Simulation summary

Crystal	Space group	System	Theory	Remark	Result
cubic LiI	-	(110)-oriented surface, 10.5-Å-thick slab	DFT-HSE06	-	mean NN distance 2.844 Å; geometric slab thickness excluding atomic radii 8.587 Å; minimum nearest-neighbour distance 2.746 Å
Ir1 Ru1 Si2 Sr1	I-4m2	(100)-oriented surface, 12.5-Å-thick slab	MVS	-	vacuum work function 3.9 eV
SrY2F8	C2	(001) surface, 15.4 Å film	DFT (LDA)	-	ionisation energy 8.3 eV
TiTa2V3C3	P3m1	-	optB86b-vdW	-	density of states within about 0.4 eV of the Fermi energy 0.661 states/eV per atom
BaCaPb	P4/nmm	(101) surface, 13.3 Å film	DFT-PBEsol	-	electron affinity 3.7 eV
Al4 Fe7 Ge6	Im-3m	substitutional Si impurity at the Al site, substituted fraction x = 1/8	PBEsol+DMFT	-	largest screened d-shell local moment in the paramagnetic phase 1.100 Bohr magnetons; largest instantaneous d-shell moment m$_{inst}$ 1.927 Bohr magnetons
C2 In2 Ti1 V3	P3m1	substitutional Ta impurity at the Ti site, substituted fraction x = 1/4	PET-OMat-S (machine-learned potential)	-	energy of substitution 0.6 eV
Al1 Cl4 Cu1	I-4	substitutional Ti impurity at the Al site, substituted fraction x = 1/5	r²SCAN0	-	computed E$_{LUMO}$ − E$_{HOMO}$ 3.664 eV; net spin magnetisation per cell 1 Bohr magnetons; largest atomic spin magnetic moment 0.857 Bohr magnetons
In3Al2P4As	Imm2	(010) surface, 4.1 Å film	HISS	-	computed direct band gap 2.595 eV
ScIrGa2	Cmcm	-	DFT-r2SCAN	-	average volume per atom 17 Å^3/atom
MoRh4Pt4	I4/mmm	-	r²SCAN+SOC	-	density of states within about 0.4 eV of the Fermi energy 0.948 states/eV per atom
Ti5PdSb2	I4/mcm	-	SevenNet-l3i5 (machine-learned potential)	without LO-TO splitting	highest optical phonon frequency at Γ 295 cm-1